{"compound": "silicon boron strontium oxynitride glass (B/(Si+B+Sr) = 0.25, Sr/(Si+B+Sr) = 0.22, N/(N+O) = 0.42)", "method": "r2SCAN+rVV10", "remark": "a learned potential made the glass", "speed of sound (longitudinal) [km s⁻¹]": 5.96, "shear wave velocity [km s⁻¹]": 3.33}
{"compound": "As0.23Te0.11Se0.66 glass", "method": "r2SCAN+rVV10", "remark": "a learned potential made the glass", "density ρ [g cm⁻³]": 4.532, "Young's modulus of elasticity [GPa]": 14.738, "average number of nearest neighbors per atom": 2.270, "mean nearest-neighbour bond distance [Å]": 2.453, "formation energy [eV atom⁻¹]": 0.023}